Calculated properties

DFT-PBEsol run on rutile SnO2, (100) slab, d_slab = 9.5 Å finished: electron affinity = 6.51 eV; vs experimental value: SnO2 (P42/mnm): electron affinity = 4.8 eV
DFT-PBE run on ordered AlAs0.5Sb0.5 in R3m, (11-20) slab, d_slab = 12.7 Å finished: electron affinity = 4.20 eV
HSE06@PBE run on ordered Hf0.5Zr0.5O2 in P21/m, (010) slab, d_slab = 3.6 Å finished: electron affinity = 1.81 eV
HSE06@PBE run on SnSSe in P3m1, atomically thin sheet, 2L finished: electron affinity = 5.30 eV
HSE06@PBE run on ordered Hf0.75Zr0.25SSe in P3m1, atomically thin sheet, 1L finished: electron affinity = 4.66 eV
DFT-PBEsol run on NbSi3C4 in P3m1, (11-20) slab, d_slab = 6.3 Å finished: electron affinity = 4.23 eV
HSE06@PBE run on chalcopyrite MgSiN2 in I-42d, (110) slab, d_slab = 8.2 Å finished: electron affinity = 2.48 eV
r2SCAN+rVV10 run on ordered Zr0.5Ti0.5O2 in Pmma, (100) slab, d_slab = 9.7 Å finished: electron affinity = 4.06 eV
DFT (LDA) run on zinc-blende HfC in F-43m, (110) slab, d_slab = 10.7 Å finished: electron affinity = 3.36 eV
DFT (LDA) run on HfO2, (100) film, about 9 Å thick, with Ti for the outermost Hf finished: electron affinity = 4.58 eV
DFT-PBE run on ordered InP0.5Sb0.5 in R3m, (11-20) slab, d_slab = 6.7 Å finished: electron affinity = 4.41 eV
DFT (LDA) run on SnZnSe2 in R3m, atomically thin sheet, 1L (remark: doubtful) finished: electron affinity = 5.13 eV